Within HISS, an O vacancy close to the interface between SiO<sub>2</sub> and 4H-SiC(1-100) (a-SiO<sub>2</sub> side, 0.3 Å from interface 2, site with 2 Si nearest neighbors) (remark: one site in one model; shallow levels aren't counted) is found to have a stable charge state in the p-type limit (E<sub>F</sub> at the top of the 4H-SiC valence band) of 2 e and a thermodynamically stable charge state with the Fermi level at the 4H-SiC CBM of 0.00 e.